First-principles data

GaP, Rh substitutional on Ga (Rh_Ga), lowest formation energy configuration for each q by DD-r2SCAN (remark: the spin is unsure; not checked against measurements) → (1+/0) charge transition level above the VBM 0.59 eV, pressure coefficient of ε(+1/0) − E_V -15 meV/GPa, pressure coefficient of E_C − ε(+1/0) -3 meV/GPa
aqueous ring-opening hydrolysis of SiF2NH(SiH2NH)2 (a cluster representing silicon nitride) via H3PO4-assisted Si–N cleavage at SiF2-NH, extra explicit waters: 3, etchant: 1 M, mechanism: associative by LC-ωPBE-D3(BJ)/SMD//B3LYP-D4 (remark: this method missed its lab check) → relative Gibbs energy of adduct IM7 at 25 °C (separated reactants = 0) 17.5 kJ mol⁻¹, Gibbs energy of the seventh transition state relative to the separated reactants, Si-N breaks, 25 °C 32.7 kJ mol⁻¹, Gibbs free energy change from the separated reactants to the product complex at 25 °C -32.7 kJ mol⁻¹
α-Ga2O3 (R-3c) doped with Ce on 3.12% of the Ga sites (1.3×10²¹ cm⁻³), non-SOC calculation, ordered array of neutral impurities, host at its undoped r2SCAN lattice constants by LAK on r2SCAN geometries (remark: not checked against measurements; dopant states pin the Fermi level, so the carrier count is an estimate; the valence band edge is ill-defined) → calculated average majority-spin in-gap impurity band energy relative to the VBM 0.17 eV, calculated in-gap impurity band minimum above the VBM (majority spin) 0.02 eV, calculated E_top − E_VBM of the majority-spin in-gap impurity band 0.26 eV, electron occupancy of the in-gap impurity band in the majority-spin channel 100 %, projection of the spin-up (majority) in-gap impurity band onto the Ce atom 7 %, contribution of the atoms neighboring Ce to the majority-spin in-gap impurity band 44 %
the reaction SiH2Cl2* → SiHCl2* + H* on Si-terminated CoSi2(111) precovered with 2.7 Me-amd per nm², 1.49 nm² cell, Me-amd: N,N'-dimethylacetamidinate by rev-vdW-DF2 (remark: this method missed its lab check on clean surfaces' barriers; the layer rearranges into a lower form than its reference; the layer has a lower arrangement that the search missed) → reverse activation energy relative to the separately adsorbed products 0.80 eV
an O vacancy with added Se near the interface of amorphous Al2O3 on amorphous InGaZnO4, 0.2 Å into the amorphous InGaZnO4 from interface 1 by HSE06 (remark: one site in one model; the passivant doesn't stay bonded at the defect; its depth differs with its charge) → net spin moment of the cell at charge +4 0.00 μ_B, d(Se–O), shortest bond of the Se atom, q = +4 1.789 Å, IAO partial charge on Se (charge state +4) 0.84 e
m-O2Zr, As substitutional on O (As_O), O site with Zr coordination number 3 and average bond distance 2.09 Å, supercell moment 0 μB for charge +1, 1 μB for charge 0, metastable atomic arrangement for charge +1 by HISS (remark: it has rearranged away from the named sites; one charge is never the lowest (negative U); this method missed its lab check) → (1+/0) charge transition level above the VBM 4.33 eV, (1+/0) charge transition level below the CBM 1.81 eV
low-cristobalite SiO2 (101) facet terminated by single silanols at 4.9/nm², C atom (in C8H21HfO4; bonded to 3 H and C; C-C 1.51 Å; one of 2 alike) of reacted Hf(OEt)4 (turned into C8H21HfO4 (with H from the slab, on O)), coverage = 0.61/nm2 by HSE06 ΔSCF on r2SCAN+rVV10 geometries (remark: not checked against measurements; other products may be lower) → core-level C 1s binding-energy shift (relative to C bonded to 3 H and C in gaseous Hf(OEt)4) 0.05 eV
polar orthorhombic (Pca21) Hf0.5Zr0.5O2 with Ba on 3.12% of the cation sites and compensating vacancies on 1.56% of the O sites, epitaxially strained to the (001) plane of the polar phase at +1% biaxial strain, in its own lowest-energy orientation, single Zr16Hf15BaO63 SQS by r2SCAN+rVV10 (remark: not checked against measurements) → short lattice constant of the pseudocubic cell 5.024 Å, median of the three pseudocubic lattice parameters 5.093 Å, maximum pseudocubic lattice parameter 5.325 Å